compound & symmetry & system & method & theoretical bandgap energy [eV] \\
\hline
PtCo2TiSi4 & Pm & - & DFT (PBEsol) & 0.00 \\
SnPbMgS3 & P3m1 & - & PBE0 & 1.15 \\
GaFeI6 & Cm & - & GW (G₀W₀@r2SCAN) & 3.25 \\
SnAu2Sb2 & R-3m & (0001)-plane biaxial strain: +3%, cell clamped out of plane & r2SCAN+SOC & 0.00 \\
In3LuSr2O8 & R-3m & - & r2SCAN meta-GGA & 2.38 \\
Ni2Y7TeSe & Imm2 & +1% strain along [001], no Poisson relaxation & DFT (PBEsol) & 0.00 \\
SnZnAg2S4 & Aem2 & - & r2SCAN50 & 3.84 \\
AgC5N6H3 & P2_1/c & uniaxially strained by +1.2% along [001] & r2SCAN meta-GGA & 1.64 \\